Computed values

* Zr3Co4Ga2 (C2/m): r2SCAN meta-GGA logarithmic derivative of the magnetic moment with respect to volume 4.66, inverse volume compressibility 124 GPa
* Y₆ZrS₈ (Fm3̄m): r2SCAN meta-GGA logarithmic derivative of the magnetic moment with respect to volume 7.31, inverse volume compressibility 87.9 GPa
* CuV2Se4 (Pm): r2SCAN meta-GGA logarithmic derivative of the magnetic moment with respect to volume 0.57, inverse volume compressibility 62.2 GPa
* YFe₂B₂ (P1̄): r2SCAN meta-GGA logarithmic derivative of the magnetic moment with respect to volume 1.46, inverse volume compressibility 116 GPa
* MgZrCo (Cmcm): r2SCAN meta-GGA logarithmic derivative of the magnetic moment with respect to volume 1.87, inverse volume compressibility 67.2 GPa
* FeCo₇ (Fm3̄m): r2SCAN meta-GGA logarithmic derivative of the magnetic moment with respect to volume 0.46, inverse volume compressibility 203 GPa
* Fe₃Co₂Al₃ (R3m): r2SCAN meta-GGA logarithmic derivative of the magnetic moment with respect to volume 2.17, inverse volume compressibility 156 GPa
* CoPt₄Zn (P4/mmm): r2SCAN meta-GGA logarithmic derivative of the magnetic moment with respect to volume 0.25, inverse volume compressibility 230 GPa
* Zr₃Zn₂O (P4₁32): r2SCAN meta-GGA logarithmic derivative of the magnetic moment with respect to volume 5.70, inverse volume compressibility 134 GPa
* MgMn₂B₆ (Immm): r2SCAN meta-GGA logarithmic derivative of the magnetic moment with respect to volume 2.14, inverse volume compressibility 175 GPa
* V5Mo4Mn (P4/mmm): r2SCAN meta-GGA logarithmic derivative of the magnetic moment with respect to volume 3.23, inverse volume compressibility 187 GPa
* TiAg₃Zn₄ (P4/mmm): r2SCAN meta-GGA logarithmic derivative of the magnetic moment with respect to volume 0.88, inverse volume compressibility 108 GPa
* ScMg₄In₅ (P4/mmm): r2SCAN meta-GGA logarithmic derivative of the magnetic moment with respect to volume -0.17, inverse volume compressibility 51.0 GPa
* Sc2Co3Ga (P63/mmc): r2SCAN meta-GGA logarithmic derivative of the magnetic moment with respect to volume 1.38, inverse volume compressibility 123 GPa
* Ni₃Pd₇ (C2/m): r2SCAN meta-GGA logarithmic derivative of the magnetic moment with respect to volume 0.33, inverse volume compressibility 175 GPa
* MnTe₅ (Cmmm): r2SCAN+rVV10 logarithmic derivative of the magnetic moment with respect to volume 0.26, inverse volume compressibility 26.6 GPa
* Fe₂NiZnN (Cmmm): r2SCAN meta-GGA logarithmic derivative of the magnetic moment with respect to volume 0.92, inverse volume compressibility 180 GPa
* CoAu₂Zn₅ (I4/mmm): r2SCAN meta-GGA logarithmic derivative of the magnetic moment with respect to volume 0.70, inverse volume compressibility 124 GPa
* Ca₁₄LaMg (P4/mmm): r2SCAN meta-GGA logarithmic derivative of the magnetic moment with respect to volume 1.82, inverse volume compressibility 18.3 GPa
* La4Ti9Si4O30 (C2/m): r2SCAN+U logarithmic derivative of the magnetic moment with respect to volume 0.32, inverse volume compressibility 147 GPa
* Sr₅Ca₅Sb₆ (Amm2): r2SCAN+rVV10 logarithmic derivative of the magnetic moment with respect to volume -0.08, inverse volume compressibility 35.9 GPa
* Zr₂NbSe₄ (C2/m): r2SCAN meta-GGA logarithmic derivative of the magnetic moment with respect to volume 1.70, inverse volume compressibility 76.6 GPa
* Sr₃Ni₄Ge₄ (I4̄3m): r2SCAN meta-GGA logarithmic derivative of the magnetic moment with respect to volume 0.69, inverse volume compressibility 83.1 GPa
* MnN2Se2 (C2/m): r2SCAN+rVV10 logarithmic derivative of the magnetic moment with respect to volume 0.24, inverse volume compressibility 12.3 GPa
* SnIrO₄ (Cmmm): r2SCAN meta-GGA logarithmic derivative of the magnetic moment with respect to volume 0.45, inverse volume compressibility 230 GPa
* Co6Zn2CN (P4/mmm): r2SCAN meta-GGA logarithmic derivative of the magnetic moment with respect to volume 1.41, inverse volume compressibility 216 GPa
* Sr₂Ca₆Ru (Fm3̄m): r2SCAN meta-GGA logarithmic derivative of the magnetic moment with respect to volume -0.31, inverse volume compressibility 16.0 GPa
* Fe4Pd2Pt3 (C2/m): r2SCAN meta-GGA logarithmic derivative of the magnetic moment with respect to volume 0.23, inverse volume compressibility 195 GPa
* Ag6(PF6)F6 (R-3): r2SCAN meta-GGA logarithmic derivative of the magnetic moment with respect to volume 0.01, inverse volume compressibility 40.3 GPa
* inverse Heusler Fe₂CoSi: r2SCAN meta-GGA logarithmic derivative of the magnetic moment with respect to volume 1.30, inverse volume compressibility 215 GPa
* CaFeNiAs2 (I-4m2): r2SCAN meta-GGA logarithmic derivative of the magnetic moment with respect to volume 0.71, inverse volume compressibility 57.2 GPa
* BaSrPdIn (R3m): r2SCAN+rVV10 logarithmic derivative of the magnetic moment with respect to volume -2.39, inverse volume compressibility 15.2 GPa